DFT results

When Ag3GaO3 [R32] is calculated with MACE-MPA-0 (machine-learned potential), the formation enthalpy is -0.55 eV/atom.
When GdYPt2Sb2 [R3m] is calculated with PET-OMat-S (machine-learned potential), the formation enthalpy is -1.19 eV/atom.